cubic K3Bi [Fm-3m]
functional: r2SCAN+rVV10
effective mass of electrons: 0.12 m₀